Computed values

compound & system & functional & remark & second in-plane principal strain ε_2 of the electrode lattice-matched to the film (tension positive) [%] & major principal strain imposed on the electrode to fit the film (positive in tension) [%] \\
\hline
shorted MIM capacitor with a wurtzite ZnO(0001) dielectric and Ni(111) electrodes & 8 cation planes thick, fcc Ni strained to fit the film, abrupt single-domain model & r2SCAN+rVV10 & not checked against measurements & -0.5 & -0.5 \\
(0001)-oriented wurtzite-type Al₀.₈₆Sc₀.₁₄N between Co(0001) electrodes at zero bias & 8 cation planes thick, ordered alloy with zigzag chains of the rarer cation, hcp Co strained to fit the film, abrupt single-domain model & r2SCAN+rVV10 & not checked against measurements & -2.0 & -1.7 \\